Calculated properties

a-SiO$_{2}$ with 4.1 F/nm², etch step (*O)3SiF + Cl(g) → (*O)2SiClF + *O• (Cl• breaking the Si-O back bond, from the Si side), at a site where one Si atom starts bonded to F at 1.56, O at 1.61, O at 1.62, O at 1.63 Å, 1.45 nm² cell
functional: transition-state theory on r2SCAN+rVV10
remark: this method missed its lab check on barriers; one patch of a glass that a learned potential made; one site of one small amorphous model; semilocal DFT tends to lower or remove radicals' barriers; the surface is metastable, as it has a lower form
log10 of the rate constant (s⁻¹) from the adsorbed state at 25 °C: -7.0
log10 of the rate constant (s⁻¹) from the adsorbed state at 250 °C: 1.2
log10 of the rate constant (s⁻¹) from the adsorbed state at 600 °C: 5.6